First-principles data

Within r2SCAN+rVV10, orthorhombic LiRbO [Cmce] is found to have a magnetic moment of 0.00 Bohr magnetons per atom.
AgV2O6 [C2/c] was studied in r2SCAN+U, where its G equals 21 GPa and its Young's modulus E equals 55 GPa.
Within r²SCAN, K2Ta3Se6 [P-62m] is found to have a calculated density of 6.81 g/cm^3, a formation energy ΔEcp relative to the most competing phases of 22 meV per atom, a cohesive energy (E_coh) of 4.83 eV/atom and a N(EF) of 0.36 per eV per atom.
orthorhombic Zr₂HfC₃ [Immm] was studied in r²SCAN, where its bulk modulus B0 equals 236 GPa.
The (11-21) surface of C40 TaSi2 [P6222] (slab: large) was studied in r²SCAN, where its Ead of H using r²SCAN equals -0.33 eV.
Within r2SCAN+rVV10, the tetragonal InLaSe(112) surface [P4/nmm] is found to have a work function φ of 3.06 eV.
tetragonal Hf₂Sc₂Ba₄O₁₁ [P4/mmm] was studied in r²SCAN, where its volume equals 15.1 Å^3/atom.
tetragonal thallium indium disulfide (TlInS₂) [I4̄2d] was studied in r2SCAN+rVV10, where its magnetic moment equals 0.00 Bohr magnetons per atom.
tetragonal IrOs₄Ta₂GeB₂ [P4/mbm] was studied in r²SCAN, where its computed energy band gap equals 0.00 eV.
monoclinic Pt₄₂Ni₅Ca [C2/m] was studied in r²SCAN, where its heat of formation equals -0.09 eV/atom.
Within a learned potential, on a structure that the potential relaxed and DFT didn't, La4Mg6IrSn6 [Im-3m] is found to have a V_MLIP (MLIP-relaxed geometry, not DFT-relaxed) of 24.36 Å^3/atom, an energy of formation ΔEf from a machine-learned interatomic potential at the geometry optimized with that potential rather than DFT of -0.586 eV/atom and an energy relative to competing phases from a machine-learning potential, on a geometry optimized with the potential but not with DFT of 65 meV per atom.
Within HSE06, triclinic Sc₇Bi₈AcSr₁₆O₄₈ [P1̄] is found to have a magnetic moment of 0.00 Bohr magnetons per atom.